First-principles data

Task: estimate the DFT (PBEsol) result for magnesium and silicon co-doped AlN, hexagonal BN-like polymorph with planarity enforced, 8.33% and 8.33% of cation sites respectively (ε<sub>xx</sub> = ε<sub>yy</sub> = -2% referred to the wurtzite phase's (0001) plane, one SQS realization, Al<sub>40</sub>Mg<sub>4</sub>Si<sub>4</sub>N<sub>48</sub>) (remark: not checked against measurements).
Answer: total energy relative to the wurtzite-structure film 541.2 meV per formula unit